Simulation summary

At the HSE06-D3//r2SCAN+rVV10 level, (benzene)(1,3-cyclohexadiene)ruthenium adsorbed on amorphous SiO2 with 4.1 OH per nm² (coverage 0.69 per nm², intact) (remark: the same calculation in r2SCAN+rVV10 missed its lab check; one small patch, and a learned potential made the glass; the surface is metastable, as it has a lower form) shows an adsorption energy (negative if bound) of -1.13 eV. At the r2SCAN+rVV10 in VASP level, OH on clean Ta-terminated θ-TaN(0001) (coverage 1.12 per nm², intact) (remark: this method missed its lab check; the surface is metastable, as it has a lower form; at best metastable, as a reacted form is lower in r2SCAN+rVV10) shows an adsorption energy (negative if bound) of -5.70 eV. According to rev-vdW-DF2, MoF6 on the Ru(0001) surface covered by one monolayer of H occupying fcc threefold hollows (coverage 0.99 per nm², intact) (remark: not checked against measurements) has an adsorption energy (negative if bound) of -0.47 eV. According to r2SCAN+rVV10, HBr adsorbed at the fluorinated (-111) face of monoclinic HfO2, 18.3 F per square nanometre (coverage 0.76 per nm², intact) (remark: not checked against measurements; the surface is metastable, as it has a lower form) has an adsorption energy (negative if bound) of -0.37 eV. At the ωB97M-V//r2SCAN+rVV10 level, atomic H adsorbed on bare 4H-SiC(11-20) (coverage 0.93 per nm²) (remark: the same calculation in r2SCAN+rVV10 missed its lab check) shows an adsorption energy (negative if bound) of -2.89 eV and an adsorption energy E_ads, with ½ E(H2) as the adsorbate reference of -0.54 eV. According to rev-vdW-DF2, CO(ads) on O-precovered Rh(211) with an O areal density of 7.5 × 10^14 cm⁻² (1.07 nm² cell) (remark: this method missed its lab check on clean surfaces) has an adsorption energy E_ads (negative = bound) of -1.68 eV and a change in adsorption energy relative to the clean surface (positive = weaker binding) of 0.50 eV. According to RPBE-D3//r2SCAN+rVV10, SiMe2(NMe2)2 adsorbed on hydroxylated rutile SnO2(110), with 4.7 terminal OH and 4.7 bridging OH per nm² (coverage 0.78 per nm², intact) (remark: not checked against measurements; depends on the slab's thickness) has an adsorption energy (negative if bound) of -0.74 eV. According to rev-vdW-DF2//r2SCAN+rVV10, HCOOH on the bare (110) surface of rutile TiO2 (coverage 0.87 per nm², intact) (remark: depends on the slab's thickness; at best metastable, as a reacted form is lower in r2SCAN+rVV10) has an adsorption energy (negative if bound) of -1.26 eV. At the r2SCAN+rVV10 level, TiI4/Si(100)-(2×1)-H (one H bonded to each dimer atom) (coverage 0.85 per nm², intact) (remark: not checked against measurements) shows an adsorption energy (negative if bound) of -0.45 eV. According to r2SCAN+rVV10 in VASP, HF adsorbed on bare CoSi2(111), ending in a Si-Co-Si trilayer (coverage 0.91 per nm², intact) (remark: not checked against measurements) has an adsorption energy (negative if bound) of -0.23 eV. According to rev-vdW-DF2//r2SCAN+rVV10, MoOCl4 adsorbed at the bare (0001) face of α-Al2O3 (coverage 0.73 per nm², intact) (remark: not checked against measurements; partly dissociated, with a bond stretched by over 18%; a bond of the surface opens) has an adsorption energy (negative if bound) of -2.64 eV. According to rev-vdW-DF2, CO on Al/Rh-terminated RhAl(110) (remark: this method missed its lab check) has an adsorption energy E_ads (negative = bound) of -1.88 eV and an E_f [CH4(g)/H2O(g)/H2(g) reference] of 0.87 eV. According to rev-vdW-DF2, MoF5 adsorbed on Si-terminated tetragonal MoSi2(112) precovered with 16.9 Si per nm² (1.24 nm² cell) (remark: this method missed its lab check on clean surfaces; the surface itself rearranges; the layer rearranges into a lower form than its reference; an adsorbed state may be short-lived; a ligand has nearly left the adsorbed molecule; the layer has a lower arrangement that the search missed) has an adsorption energy E_ads (negative = bound) of -1.90 eV and a change in adsorption energy relative to the clean surface (positive = weaker binding) of 0.85 eV. According to vdW-DF2, Ta(NtBu)(NEt2)3 adsorbed on TiN(111), with a full layer of O in the places of the next N, and H on one O in three (coverage 0.62 per nm², intact) (remark: not checked against measurements; an idealized termination; at best metastable, as a reacted form is lower in r2SCAN+rVV10) has an adsorption energy (negative if bound) of -1.17 eV. According to optB88-vdW//rev-vdW-DF2, SiBr3I* on Si-terminated Mo3Si(110) (remark: the same calculation in rev-vdW-DF2 missed its lab check) has an adsorption energy E_ads (negative = bound) of -0.96 eV and an E_form using HBr, SiH4, HI and H2 gases as references of -3.95 eV. At the rev-vdW-DF2 level, Si2Cl6 on Si/Ti-terminated Ti5Si3(0001) (remark: this method missed its lab check; the program warned about an electronic state; some starts fell apart, so it may be short-lived) shows an adsorption energy E_ads (negative = bound) of -1.15 eV and an E_f [HCl(g)/SiH4(g)/H2(g) reference] of -5.89 eV.